DFT-LDA gives GaAlIn2Se4 [P1, no. 1] (remark: doubtful: it relaxed to a cell whose proportions differ from the given one's by over 8%) an energy of formation of -0.5 eV per atom. HSE06 hybrid DFT predicts that Ga3La2Ba [P4/mmm, no. 123] has an elastic constant C33 of 68.93 GPa, an elastic constant C44 of 31.90 GPa, a Poisson's ratio (Hill average) of 0.250, a longitudinal speed of sound in a polycrystal of 3.594 km/s, a transverse speed of sound in a polycrystal of 2.076 km/s and an elastic Debye temperature of 223.1 K. AM05 predicts that Cd3Be2STe4 [R3m, no. 160] has a mean electron mass of 0.14 electron masses. optB88-vdW gives ordered Mg0.5Zn0.5O [P4/nmm, no. 129] (at 4.5 GPa) a volume of 10 Å³ per atom. r²SCAN+D3(BJ) predicts that PdRbKH2 [Cmcm, no. 63] has a hole mass (harmonic mean over directions) of 1.518 m_e and a highest zone-centre vibration of the computed cell of 1694 cm⁻¹. r2SCAN meta-GGA gives InScAlN3 [P2/m, no. 10] a mean electron mass of 0.22 electron masses. vdW-DF-C09 predicts that LaKPo2 [P6_3/mmc, no. 194] has a theoretical smallest direct gap of 1.766 eV. LDA (VWN) predicts that WC-type HfS (-2.4% biaxial strain in the (11-20) plane) has a density of states within about 0.2 eV of the Fermi level of 0.072 states/eV per atom. r2SCAN meta-GGA gives Mn3Ca2As2O2 [I-4m2, no. 119] a lowest optical phonon at the zone centre (negative if imaginary) of 90.96 cm⁻¹. HSE06 hybrid DFT gives ZnS [P3m1] a theoretical smallest direct gap of 3.417 eV. Experimentally, ZnS (sphalerite, F-43m) has a band gap of 3.54 eV (298 K). HSE06 hybrid DFT gives Cu2HfS3 [P21/m] a theoretical band gap of 1.3 eV. DFT-LDA gives ordered VSe0.75S1.25 [Cm, no. 8] (remark: doubtful) a volume of 17 Å³ per atom. HSE06 hybrid DFT predicts that InCuAgHf [F-43m, no. 216] has a theoretical band gap of 0.0 eV. r2SCAN meta-GGA gives GaAuLaCa [F-43m, no. 216] (remark: without LO-TO splitting) a top optical phonon of 170 cm⁻¹. HSE06 hybrid DFT predicts that PbGa2PdCa [I4mm, no. 107] has a density of states within about 0.2 eV of the Fermi level of 0.241 states/eV per atom. HSE06+D3(BJ) gives InGa5Se6 [Cm] a volume of 24 Å³ per atom.